Task: estimate the DFT-PBEsol result for ordered In0.75Ga0.25As0.25Sb0.75 (space group Pmm2) (+1.6% uniaxial strain along [010]).
Answer: cell parameter a 4.454 angstrom, cell parameter along the b axis 4.539 angstrom, lattice parameter c 12.53 angstrom, mass per unit volume 5.600 g cm⁻³, mean NN distance 2.713 angstrom and shortest Sb–X distance (X in the first shell) 2.684 angstrom

Task: estimate the PBE+D3(BJ) result for Hf3S4Se2 (space group P-3m1) (P-3m1 order with 33% unlike pairs).
Answer: cell parameter a 3.643 angstrom, lattice parameter c 17.57 angstrom, mass per unit volume 6.758 g cm⁻³ and mean NN distance 2.569 angstrom

Q: What does DFT-PBEsol give for Sr2Hf2SiCl5 (space group Immm)?
A: The cell parameter a is 3.897 angstrom, the cell parameter along the b axis is 7.538 angstrom, the lattice parameter c is 16.01 angstrom, the mass per unit volume is 5.207 g cm⁻³ and the mean NN distance is 2.662 angstrom.

Q: What does DFT-PBE give for TiSiO4 (space group Cmmm) (+1% uniaxial strain along [001])?
A: The cell parameter a is 6.268 angstrom, the cell parameter along the b axis is 6.348 angstrom, the lattice parameter c is 2.833 angstrom, the mass per unit volume is 4.123 g cm⁻³, the mean NN distance is 1.842 angstrom and the shortest Si–X distance (X in the first shell) is 1.819 angstrom.

Task: estimate the DFT-PBEsol result for CuPt-ordered In0.5Ga0.5As (space group R3m) (at 1 GPa).
Answer: cell parameter a 4.133 angstrom, lattice parameter c 20.33 angstrom, mass per unit volume 5.538 g cm⁻³, mean NN distance 2.487 angstrom and average distance from the As site to its 4 nearest neighbors 2.536 angstrom

Task: estimate the DFT-PBE result for ScNbO4 (scandium niobate) (space group P-4m2) (at 4 GPa).
Answer: cell parameter a 3.496 angstrom, lattice parameter c 5.194 angstrom, mass per unit volume 5.279 g cm⁻³, mean NN distance 2.009 angstrom, shortest O–X distance (X in the first shell) 1.973 angstrom and longest O bond length in the first coordination shell 2.046 angstrom

Task: estimate the rev-vdW-DF2 result for Si5C7 (space group Amm2) (at 2 GPa).
Answer: cell parameter a 6.441 angstrom, cell parameter along the b axis 2.823 angstrom, lattice parameter c 16.37 angstrom, mass per unit volume 2.506 g cm⁻³, mean NN distance 1.666 angstrom and shortest C–X distance (X in the first shell) 1.437 angstrom

Q: What does DFT-PBE give for Sr2HfZrO6 (space group P4/mcc) (+1.5% biaxial strain in the (001) plane)?
A: The cell parameter a is 5.886 angstrom, the lattice parameter c is 8.311 angstrom, the mass per unit volume is 6.239 g cm⁻³, the mean NN distance is 2.209 angstrom, the shortest Zr–X distance (X in the first shell) is 2.078 angstrom and the longest Zr bond length in the first coordination shell is 2.132 angstrom.

Task: estimate the DFT-PBEsol result for Sr2BiTaO6 (space group R-3) (+2% biaxial strain in the (0001) plane).
Answer: cell parameter a 6.113 angstrom, lattice parameter c 13.96 angstrom, mass per unit volume 7.288 g cm⁻³, mean NN distance 2.146 angstrom, shortest Ta–X distance (X in the first shell) 2.006 angstrom and longest Ta bond length in the first coordination shell 2.006 angstrom

Q: What does DFT-PBEsol give for WMo6 (space group R-3) (-3% biaxial strain in the (0001) plane)?
A: The cell parameter a is 11.38 angstrom, the lattice parameter c is 2.805 angstrom, the mass per unit volume is 12.03 g cm⁻³, the mean NN distance is 2.651 angstrom, the shortest Mo–X distance (X in the first shell) is 2.649 angstrom and the longest Mo bond length in the first coordination shell is 2.805 angstrom.

Q: What does DFT-PBEsol give for PdAg3Cu2Sn2 (space group Pm)?
A: The cell parameter a is 4.905 angstrom, the cell parameter along the b axis is 4.546 angstrom, the lattice parameter c is 5.863 angstrom, the mass per unit volume is 10.09 g cm⁻³, the mean NN distance is 2.749 angstrom and the β (conventional cell) is 90.89 °.

Task: estimate the DFT-PBEsol result for Sr2ZrNbO6 (space group Pmm2) (at 6 GPa).
Answer: cell parameter a 4.030 angstrom, cell parameter along the b axis 8.078 angstrom, lattice parameter c 4.031 angstrom, mass per unit volume 5.762 g cm⁻³, mean NN distance 2.165 angstrom and average distance from the Nb site to its 6 nearest neighbors 2.003 angstrom